Formula & System & Method & Remark & Result \\
\hline
N on O's site near the interface of amorphous HfO2 on amorphous InGaZn4O7 & 2.7 Å into the amorphous InGaZn4O7 from interface 1 & HISS & one site in one model; a metastable level in HSE06; the glass itself may hold the carrier; includes a wider rearrangement of the stack; an unsure charge correction; its depth differs with its charge; the same calculation in HSE06 missed its lab check & (+4/+3) charge transition level above the VBM of amorphous InGaZn₄O₇ 3.00 eV \\
C on O's site with added H near the interface of amorphous Al2O3 on amorphous InGaZn4O7 & 6.6 Å into the amorphous InGaZn4O7 from interface 1 & r2SCAN & one site in one model; one charge is only metastable; the glass itself may hold the carrier; the passivant doesn't stay bonded at the defect; includes a wider rearrangement of the stack; the same calculation in HSE06 missed its lab check & (+3/+2) charge transition level above the VBM of amorphous InGaZn₄O₇ 2.18 eV; (+3/-1) charge transition level above the VBM of amorphous InGaZn₄O₇ 1.45 eV; (+2/+1) charge transition level above the VBM of amorphous InGaZn₄O₇ 1.34 eV; (+1/0) charge transition level above the VBM of amorphous InGaZn₄O₇ 1.40 eV \\